Simulation summary

Compound & System & Theory & Remark & Minimum S–F bond length [Å] & Largest bond length d(S–F) [Å] & Height along the surface normal, measured from the adsorbate-free slab's topmost heavy atom [Å] \\
\hline
bare In0.5Ga0.5As(110) & S atom (in F3S, which has no bond to the surface; bonded to 3 F) of reacted SF6 (split into F3S (with no bond to the surface), F (on In), F (on As) and F (on Ga)), coverage 0.69 per nm² & r²SCAN+rVV10 & the alloy is an ordered stand-in; other products may be lower & 1.53 & 1.58 & 2.4 \\